Computed values

Q: What does DFT (r2SCAN) give for niobium dinitride (NbN₂) (C2/m)?
A: The enthalpy of formation is -0.91 eV/atom.

Q: What does r2SCAN+U give for YNiCoO4 (P21/m)?
A: The enthalpy of formation is -2.17 eV/atom.

Q: What does DFT (r2SCAN) give for Ca₃LaGaSb₄ (Pmmm)?
A: The enthalpy of formation is -0.84 eV/atom.

Task: estimate the DFT (r2SCAN) result for Rb₄K₂Zr₂Se₂BrClF₈ (P4mm).
Answer: enthalpy of formation -2.93 eV/atom